When yttrium manganese telluride (YMnTe₄) (space group P4/nmm) (transition: Néel) is calculated with r2SCAN+rVV10 fit to orders, the mean-field Néel temperature T_N from energy mapping is 1226 K, the paramagnetic Curie temperature θ_p by total-energy mapping of magnetic orders is -2117 K, the spin-wave bandwidth from exchange constants fitted to magnetic orderings is 127 meV and the magnon speed from a fit to the energies of magnetic configurations is 38.5 km/s. We ran r2SCAN+U fit to orders on nickel platinum oxide (NiPtO₃) (space group R3c) (transition: Néel) and found that its mean-field Néel temperature T_N from energy mapping is 80 K, its paramagnetic Curie temperature θ_p by total-energy mapping of magnetic orders is -79 K, its spin-wave bandwidth from exchange constants fitted to magnetic orderings is 21 meV and its magnon speed from a fit to the energies of magnetic configurations is 7.1 km/s.